[DFT-LDA] ScRhPtSn in I-4m2, tetragonal, (110) plane strained biaxially by +1.5%: N(E) within ~0.2 eV of EF = 0.493 states/eV per atom, ⟨vF⟩ = 2.641 10⁵ m/s
[HSE12s] CoRuFe16 in C2/m, monoclinic: computed Eg = 0.00 eV
[LAK] SrMoSe4 in I4_1/amd, tetragonal: average volume per atom = 34.1 Å^3/atom
[r²SCAN] TaW7 in C2/m: crystal density = 18.91 g/cm3, average nearest-neighbour interatomic distance = 2.747 Å, a = 5.510 Å, lattice parameter b = 9.004 Å, lattice constant c = 5.277 Å, β angle of the conventional unit cell = 99.97 degrees
[r²SCAN] La2Mn17 in R-3m (remark: doubtful: it includes the strain energy of another functional's geometry): E_f = 0.32 eV per atom
[HSE] Ni2CuTi5 in Imm2, orthorhombic, same cell size and shape as Ni2CuAl5: computed Eg = 0.00 eV
[r2SCAN+D3(BJ)] Zr3AlN in Cmcm, orthorhombic, -1.5% axial strain in the [001] direction: average volume per atom = 17.1 Å^3/atom
[GGA-PBEsol] TaTiPt2 in P4/mmm, tetragonal: E_f = -0.66 eV per atom